Calculated properties

[r²SCAN+rVV10 shifted to the HSE06 gap] tetragonal C7H8N2 [I-4]: static index of refraction (electronic only) = 1.79, electronic part of the relative permittivity (ε_el) = 3.19, n(589 nm) = 1.83, long-wavelength birefringence = 0.091, birefringence (λ = 589 nm) = 0.101, Abbe number (ν_d) = 22
[r²SCAN+U+rVV10 shifted to the HSE06 gap] triclinic InV(BF4)F2 [P1]: static index of refraction (electronic only) = 1.58, electronic part of the relative permittivity (ε_el) = 2.49, n(589 nm) = 1.61, long-wavelength birefringence = 0.019, birefringence (λ = 589 nm) = 0.027, Abbe number (ν_d) = 25
[r²SCAN+rVV10 shifted to the HSE06 gap] monoclinic C4H14F4N2Si [P2_1/c]: static index of refraction (electronic only) = 1.49, electronic part of the relative permittivity (ε_el) = 2.22, n(589 nm) = 1.50, long-wavelength birefringence = 0.010, birefringence (λ = 589 nm) = 0.010, Abbe number (ν_d) = 93
[r²SCAN+U shifted to the HSE06 gap] monoclinic PbMoP2O8 [C2/c]: static index of refraction (electronic only) = 2.13, electronic part of the relative permittivity (ε_el) = 4.52, n(589 nm) = 2.49, long-wavelength birefringence = 0.707, birefringence (λ = 589 nm) = 1.605, optical absorption edge at 1 μm⁻¹ (direct transitions only) = 1.89 eV
[r²SCAN+rVV10 shifted to the HSE06 gap] monoclinic HfSe3 [P2_1/m]: static index of refraction (electronic only) = 3.09, electronic part of the relative permittivity (ε_el) = 9.55, n(589 nm) = 3.66, long-wavelength birefringence = 0.755, birefringence (λ = 589 nm) = 1.144, optical absorption edge at 1 μm⁻¹ (direct transitions only) = 1.58 eV
[r²SCAN+U shifted to the HSE06 gap] monoclinic Mg4Mn5Te3O18 [C2/c]: static index of refraction (electronic only) = 1.86, electronic part of the relative permittivity (ε_el) = 3.46, n(589 nm) = 1.90, long-wavelength birefringence = 0.022, birefringence (λ = 589 nm) = 0.028, optical absorption edge at 1 μm⁻¹ (direct transitions only) = 3.34 eV
[r²SCAN+rVV10 shifted to the HSE06 gap] monoclinic Cs3KCu2P2 [Pm]: static index of refraction (electronic only) = 2.51, electronic part of the relative permittivity (ε_el) = 6.30, n(589 nm) = 2.98, long-wavelength birefringence = 0.270, birefringence (λ = 589 nm) = 0.787, optical absorption edge at 1 μm⁻¹ (direct transitions only) = 1.69 eV
[r²SCAN shifted to the HSE06 gap] monoclinic CsH2PO4 [P2_1/c]: static index of refraction (electronic only) = 1.53, electronic part of the relative permittivity (ε_el) = 2.35, n(589 nm) = 1.54, long-wavelength birefringence = 0.023, birefringence (λ = 589 nm) = 0.024, Abbe number (ν_d) = 81 [measured: CsH2PO4 (P21/m): refractive index = 1.508 (at 589 nm, least principal value, optical microscopy)]